Computed values

DFT (r2SCAN) run on BaBe5P4 (I-4m2) finished: energy relative to competing phases = 14 meV per atom
r2SCAN+rVV10 run on HgTe (P42/mnm), (201) surface finished: surface energy σ = 0.2 J/m²
DFT (r2SCAN) run on Sc4Ni2In3Si (Pmm2) finished: ΔE_f = -0.6 eV/atom
hybrid DFT (HSE06) run on Na2BeSiO4 (I-4) finished: calculated smallest valence-to-conduction band separation at the same k-point = 6.92 eV